First-principles data

Calculations on niobium digermanide (NbGe₂) in P6₄22, hexagonal with r2SCAN meta-GGA yield a N(E) within ~0.4 eV of EF of 0.333 states/eV per atom.
With r²SCAN+D3(BJ), we obtain for a neutral Se vacancy in HfSn2S3Se3 in R3 (36-atom cell) an average displacement of first-nearest-neighbor atoms away from the defect site of 0.297 Å and a largest displacement magnitude among host-lattice atoms of 0.334 Å.
Calculations on ordered Mg₀.₅Cd₀.₅S in Pna2₁, orthorhombic with GGA-PBEsol yield a calculated band-gap energy of 2.20 eV.
With HSE06 hybrid DFT, we obtain for Ag₅Pd₆Mg(0 1 0) surface in Cmmm, orthorhombic (12.0 Å thick layer) (remark: doubtful: it includes the strain energy of another functional's geometry) a specific surface energy of 1.07 J m-2.
Calculations on InLiSi₂O₆ clinopyroxene(0 0 1) surface (10.1 Å thick layer) with r2SCAN meta-GGA yield a specific surface energy of 1.45 J m-2.
Calculations on FeMn in P6̄m2, hexagonal with HSE06 hybrid DFT yield a calculated band-gap energy of 0.00 eV.
Calculations on a nanosheet of indium monoselenide (InSe) with DFT-LDA yield a CBM depth below vacuum of 4.80 eV.
With LAK, we obtain for Fe₄HfGe₆ in I4̄2m, tetragonal (remark: doubtful: it includes the strain energy of another functional's geometry) an E_form of 0.26 eV atom⁻¹.
With TM, we obtain for a slab cut parallel to the (0001) plane of Ga₂Ag₃ (ca. 11 Å thick) a work function Φ of 4.04 eV.
Experimentally, undoped GeS2 (amorphous) has an optical gap of 3.15 eV. With DD-r²SCANH, we obtain for Ge-site Mo (site 5 of 6) in germanium disulfide (GeS₂) in Pc, monoclinic (1 in every 12 substituted) (remark: doubtful) a calculated largest gap near EF of 2.187 eV.
Calculations on Al-site In in Al₂CS in P4̄m2, tetragonal (1 in every 16 substituted) with r2SCAN meta-GGA yield a substitution energy of 1.70 eV.
Calculations on a (1 0 0) slab of dichromium boride (Cr₂B) in I4/mcm, tetragonal (10.2 Å thick layer) with r2SCAN meta-GGA (remark: doubtful) yield an average nearest-neighbor distance of 2.134 Å, a film thickness t from the outermost nuclear positions of 9.522 Å and a min. internuclear distance of 2.089 Å.